First-principles data

Within DFT (r2SCAN), near-interfacial O-site N in a heterostructure of amorphous Al2O3 on bixbyite-phase In2O3(001) (located in bixbyite-type In2O3 at a distance of 2.5 Å from interface 1) (remark: one site in one model; a metastable level in HSE06; includes a wider rearrangement of the stack; the same calculation in HSE06 missed its lab check) is found to have a +3/+2 transition level above the VBM of bixbyite In2O3 of 0.99 eV and a +2/+1 transition level above the VBM of bixbyite In2O3 of 0.93 eV.